An O atom (bonded to 1 In, 1 Ga and 2 Zn; 3.23 Å from the defect) at an O vacancy (charge 0; the missing O was bonded to 1 In and 2 Zn; nearest metals Zn at 1.9 Å, In at 1.9 Å, Zn at 2.3 Å, Ga at 2.8 Å and Ga at 3.0 Å) in InGaZnO$_4$ with an amorphous structure was studied in r2SCAN meta-GGA (remark: not checked against measurements; a learned potential made the glass; with the core hole its sign may differ), where its initial-state O 1s core-level binding energy shift relative to the O average in the defect-free film equals -0.13 eV and its O 1s BE shift (initial state only, same atom, defective minus pristine) equals 0.10 eV.